Crystal & System & Theory & Result \\
\hline
polar orthorhombic (Pca21) Hf₀.₅Zr₀.₅O₂ with Sr on 3.12% of the cation sites and compensating vacancies on 1.56% of the O sites & (111) growth plane, +1% biaxial strain, disorder represented by a single quasi-random Zr₁₆Hf₁₅SrO₆₃ supercell & r2SCAN+rVV10 & effective coordination number around Sr 6.3; d_mean(Sr), bond length 2.449 Å; effective coordination number around Hf 6.7; d_mean(Hf), bond length 2.134 Å; effective coordination number around Zr 6.6; d_mean(Zr), bond length 2.148 Å \\
ZrO₂ in the tetragonal P42/nmc structure with Sr replacing 6.25% of the cations, charge-balanced by vacancies on 3.12% of the O sites & epitaxial constraint: polar phase (001), biaxial strain -2%, orientation of lowest energy for this phase, 1 SQS, Zr₃₀Sr₂O₆₂ & r2SCAN+rVV10 & effective coordination number around Sr 7.8; d_mean(Sr), bond length 2.444 Å; effective coordination number around Zr 6.8; d_mean(Zr), bond length 2.146 Å; effective coordination number around O 3.4; d_mean(O), bond length 2.155 Å \\